Simulation summary

Ba2TiMoO6 in I4/mmm by r2SCAN+U shifted to the HSE06 gap => long-wavelength refractive index 2.49, clamped-ion dielectric permittivity ε(∞) 6.18, index of refraction at 589 nm 2.91, static electronic birefringence 0.019, birefringence at a wavelength of 589 nm 0.136, energy at which direct absorption first reaches 1 per micrometre 2.39 eV
MnVBr₄ in P2/m by r2SCAN+U+rVV10 shifted to the HSE06 gap => long-wavelength refractive index 1.96, clamped-ion dielectric permittivity ε(∞) 3.84, index of refraction at 589 nm 2.00, static electronic birefringence 0.059, birefringence at a wavelength of 589 nm 0.068, Abbe number 30
La2YScS6 in P21/c by r2SCAN shifted to the HSE06 gap => long-wavelength refractive index 2.49, clamped-ion dielectric permittivity ε(∞) 6.20, index of refraction at 589 nm 2.64, static electronic birefringence 0.058, birefringence at a wavelength of 589 nm 0.073, Abbe number 12
NaOsO₂F₂ in P2₁/c by r2SCAN shifted to the HSE06 gap => long-wavelength refractive index 2.59, clamped-ion dielectric permittivity ε(∞) 6.72, index of refraction at 589 nm 3.68, static electronic birefringence 0.967, birefringence at a wavelength of 589 nm 2.344, energy at which direct absorption first reaches 1 per micrometre 2.12 eV